Calculated properties

crystal	system	functional	remark	result
Ga-Zn-O in the amorphous phase (Ga:Zn at. ratio 1:5)	Zn atom (bonded to 4 O; 2.36 Å from the defect) at an O vacancy (charge 0; the missing O was bonded to 1 Ga and 3 Zn; nearest metals Zn at 1.6 Å, Ga at 1.6 Å, Zn at 2.4 Å, Zn at 2.4 Å and Ga at 3.2 Å)	DFT-r2SCAN	such values missed their lab check; a learned potential made the glass	quadrupole coupling C_Q of ⁶⁷Zn 32.1 MHz; field-gradient asymmetry η 0.40
In-Zn-O in the amorphous phase (In:Zn at. ratio 1:3)	Zn atom (bonded to 4 O; 3.51 Å from the defect) at an O vacancy with one H 2.5 Å away (charge -1; as H on metal; the missing O was bonded to 1 In and 3 Zn; the metals nearest to the vacant site are Zn at 1.5 Å, Zn at 1.7 Å, In at 2.1 Å, Zn at 2.1 Å and Zn at 3.1 Å)	LAK on r²SCAN geometries	such values missed their lab check; a learned potential made the glass; it may ionize in a larger cell; metals trap two of the electrons, and in HSE06 such forms are almost never as stable as charge +1	quadrupole coupling C_Q of ⁶⁷Zn 19.9 MHz
Ga-Zn-O in the amorphous phase (Ga:Zn at. ratio 1:1)	Zn atom (bonded to 4 O; 3.78 Å from the defect) at interstitial H (charge -1; as H on metal; nearest metals Zn at 1.6 Å, Zn at 1.8 Å, Ga at 3.1 Å, Ga at 3.2 Å and Zn at 3.3 Å)	DFT-r2SCAN	such values missed their lab check; a learned potential made the glass; usually not the lowest form at this charge	quadrupole coupling C_Q of ⁶⁷Zn -9.9 MHz; field-gradient asymmetry η 0.73
Ga-Zn-O in the amorphous phase (Ga:Zn at. ratio 1:2)	Zn atom (bonded to 4 O at 1.92 to 2.10 Å) (the higher in coupling of 2 such), non-defective cell, melt-quench realization 6	HSE06 on r²SCAN geometries	such values missed their lab check; a learned potential made the glass	quadrupole coupling C_Q of ⁶⁷Zn 19.1 MHz
In-Zn-O in the amorphous phase (In:Zn at. ratio 1:5)	Zn atom (bonded to 4 O; 3.82 Å from the defect) at interstitial H (charge -1; as a hydroxyl; nearest metals Zn at 2.2 Å, Zn at 2.3 Å, Zn at 2.4 Å, Zn at 2.4 Å and Zn at 2.5 Å)	LAK on r²SCAN geometries	such values missed their lab check; a learned potential made the glass; metals trap two of the electrons, and in HSE06 such forms are almost never as stable as charge +1; includes a lasting rearrangement of the glass	quadrupole coupling C_Q of ⁶⁷Zn 23.5 MHz
amorphous In-Ga-Zn oxide (In:Ga:Zn = 3:2:1)	Zn atom (bonded to 4 O at 1.91 to 2.12 Å), defect-free, quenched sample 4	HSE06 on r²SCAN geometries	such values missed their lab check; a learned potential made the glass	quadrupole coupling C_Q of ⁶⁷Zn 32.5 MHz
non-crystalline InGaZnO4	Zn atom (neighbours O at 1.89, 2.04, 2.07, 2.11 and 2.37 Å; nearest metal Zn at 2.93 Å; 2.5 Å from the defect) at interstitial H (charge +1; as a hydroxyl; nearest metals In at 2.5 Å, Zn at 2.5 Å, Zn at 2.5 Å, Ga at 2.8 Å and Zn at 3.1 Å)	LAK on r²SCAN geometries	such values missed their lab check; a learned potential made the glass	quadrupole coupling C_Q of ⁶⁷Zn -17.9 MHz; field-gradient asymmetry η 0.15
a-In–Ga–Zn–O with cation ratio In:Ga:Zn = 2:1:3	Zn atom (bonded to 4 O at 1.89 to 2.20 Å), non-defective cell, melt-quench realization 4	HSE06 on r²SCAN geometries	such values missed their lab check; a learned potential made the glass	quadrupole coupling C_Q of ⁶⁷Zn 29.5 MHz
In-Zn-O in the amorphous phase (In:Zn at. ratio 1:2)	Zn atom (neighbours O at 1.97, 1.98, 1.98 and 2.01 Å; nearest metal Zn at 2.90 Å; 3.42 Å from the defect) at interstitial H (charge +1; as a hydroxyl; nearest metals Zn at 2.3 Å, In at 2.5 Å, In at 2.6 Å, In at 2.8 Å and In at 2.9 Å)	LAK on r²SCAN geometries	such values missed their lab check; a learned potential made the glass	quadrupole coupling C_Q of ⁶⁷Zn 8.7 MHz; field-gradient asymmetry η 0.71
a-In–Ga–Zn–O with cation ratio In:Ga:Zn = 1:3:6	Zn atom (bonded to 4 O; 3.42 Å from the defect) at an O vacancy with one H 4.0 Å away (charge -1; as H on metal; the missing O was bonded to 2 Ga and 2 Zn; the metals nearest to the vacant site are Ga at 1.3 Å, Zn at 1.8 Å, Zn at 2.0 Å, Zn at 3.1 Å and Ga at 3.6 Å)	DFT-r2SCAN	such values missed their lab check; a learned potential made the glass; metals trap two of the electrons, and in HSE06 such forms are almost never as stable as charge +1; includes a lasting rearrangement of the glass	quadrupole coupling C_Q of ⁶⁷Zn 25.8 MHz; field-gradient asymmetry η 0.33
a-In–Ga–Zn–O with cation ratio In:Ga:Zn = 5:1:6	Zn atom (neighbours O at 1.92, 1.94, 1.96 and 2.10 Å; nearest metal Zn at 3.05 Å; 1.87 Å from the defect) at an O vacancy (charge +2; the missing O was bonded to 1 In, 1 Ga and 2 Zn; nearest metals Zn at 1.9 Å, Zn at 2.2 Å, Ga at 2.4 Å, In at 2.6 Å and Zn at 3.1 Å)	LAK on r²SCAN geometries	such values missed their lab check; a learned potential made the glass; the sign means little, as η is near 1	quadrupole coupling C_Q of ⁶⁷Zn 17.2 MHz; field-gradient asymmetry η 0.99
a-In–Ga–Zn–O with cation ratio In:Ga:Zn = 3:1:1	Zn atom (bonded to 4 O; 2.69 Å from the defect) at interstitial H (charge -1; as a hydroxyl; nearest metals Zn at 2.4 Å, Zn at 2.7 Å, In at 2.7 Å, In at 2.9 Å and In at 2.9 Å)	DFT-r2SCAN	such values missed their lab check; a learned potential made the glass; metals trap two of the electrons, and in HSE06 such forms are almost never as stable as charge +1; includes a lasting rearrangement of the glass	quadrupole coupling C_Q of ⁶⁷Zn -15.1 MHz; field-gradient asymmetry η 0.17